Calculated properties

Task: estimate the r2SCAN result for a tantalum dopant on a titanium site in PdTi3 (Pm-3n, no. 223) (1 of 24 replaced).
Answer: lattice constant a 5.045 Å, mean distance from the doped site to its 14 nearest neighbours 2.938 Å and change in volume per atom 0.260 %

Task: estimate the PBEsol result for a phosphorus dopant on an arsenic site in AlIn3AsSb3 (P3m1, no. 156) (1 of 4 replaced).
Answer: substitution energy 0.15 eV

Task: estimate the PBEsol result for the (110) surface of MgPb4S4Se (C2/m) (11.6 Å film).
Answer: surface energy 0.47 J/m2

Task: estimate the HSE06 result for a tin dopant on a phosphorus site (next to 4 In) in Al3In2P5 (I-4m2, no. 119) (1 of 25 replaced) (remark: doubtful: it includes the strain energy of another functional's geometry).
Answer: substitution energy 2.58 eV

Q: What does HISS give for Ni6Pt2Fe6CoMn (Cm, no. 8)?
A: The density of states within about 0.4 eV of the Fermi level is 0.223 states/eV per atom, the spin polarisation near the Fermi level is -22.99 % and the largest spin moment on one atom is 4.028 μB.

Q: What does r²SCAN+rVV10 give for a neutral chromium vacancy defect (site 1 of 3) in GaCr3V4 (P4/mmm, no. 123) (32-atom host supercell)?
A: The density of states within about 0.4 eV of the Fermi level is 0.810 states/eV per atom.

Q: What does LDA give for Sn7MgO8 (Amm2, no. 38) (remark: doubtful: it includes the strain energy of another functional's geometry)?
A: The formation energy is -1.63 eV/atom.

Task: estimate the BEEF-vdW result for a two-dimensional crystal of Zr2Hf3S6Te4 (Cm, no. 8) (1-layer) (remark: doubtful: it includes the strain energy of another functional's geometry).
Answer: formation energy -1.24 eV/atom

Q: What does v2-sregTM give for the (111) facet of IrMn3 (Pm-3m, no. 221) (4.1 Å thin film)?
A: The density of states within about 0.2 eV of the Fermi level is 1.074 states/eV per atom.

Task: estimate the MS-PBEl result for In6Rh5 (Immm, no. 71) (remark: doubtful: it includes the strain energy of another functional's geometry).
Answer: formation energy -0.42 eV/atom

Q: What does PBEsol+D3 give for Sn2SrCs2Se4 (C2/m, no. 12)?
A: The hole mass (harmonic mean over directions) is 0.561 m_e.

Q: What does PET-OMat-S (machine-learned potential) give for SnSc2N (P63/mmc, no. 194)?
A: The lowest optical phonon at the zone centre (negative if imaginary) is 61.30 cm⁻¹.

Task: estimate the HSE06 result for a neutral silver vacancy defect (5-fold site) in Sn4Ag3AuBa2 (P-4m2, no. 115) (pure-element reservoirs, 30-atom supercell) (remark: doubtful: it includes the strain energy of another functional's geometry).
Answer: formation energy 0.76 eV

Task: estimate the HSE06 result for the (100) facet of Al3PdSr (I4mm, no. 107) (10.8 Å thin film) (remark: doubtful: it includes the strain energy of another functional's geometry).
Answer: surface energy 1.08 J/m2

Q: What does BEEF-vdW give for SnGa2In2Ag7 (Cmmm, no. 65)?
A: The density of states within about 0.4 eV of the Fermi level is 0.315 states/eV per atom.

Task: estimate the DD-RSH-CAM result for a gold dopant on an aluminum site in corundum (Al2O3) (1 of 16 replaced).
Answer: computed gap between filled and empty levels 5.031 eV, net spin moment of the cell 2 μB and largest spin moment on one atom 0.954 μB

Task: estimate the r2SCAN result for the (100) facet of ZnMgO2 (Pmma, no. 51) (10.6 Å thin film).
Answer: surface energy 0.96 J/m2

Q: What does PBEsol give for Ir substituting for Co in Heusler MnCo2Si (Fm-3m) (1 in 16)?
A: The density of states within about 0.4 eV of the Fermi level is 0.398 states/eV per atom, the spin polarisation near the Fermi level is 57.33 %, the net spin moment of the cell is 40 μB and the largest spin moment on one atom is 2.990 μB.

Task: estimate the HSE06 result for the (010) facet of Bi4SeTe5 (C2/m, no. 12) (8.7 Å thin film).
Answer: computed smallest direct gap 0.580 eV

Task: estimate the r2SCAN result for Al6RhRuNb4 (P-3m1, no. 164).
Answer: formation energy -0.61 eV/atom

Q: What does optB88-vdW give for the (010) facet of AuCa2Ge2 (C2/m, no. 12) (6.6 Å thin film)?
A: The density of states within about 0.2 eV of the Fermi level is 0.547 states/eV per atom.

Task: estimate the HSE06 result for the (11-20) facet of LaRbS2 (R-3m, no. 166) (6.4 Å thin film).
Answer: surface energy 0.68 J/m2

Q: What does PET-OMat-S (machine-learned potential) give for BiSc3Te2 (Immm, no. 71)?
A: The lowest optical phonon at the zone centre (negative if imaginary) is 38.15 cm⁻¹.

Q: What does r²SCAN+D3(BJ) give for the (10-10) facet of ZrSc2O (P63/mmc, no. 194) (5.4 Å thin film)?
A: The surface energy is 1.82 J/m2.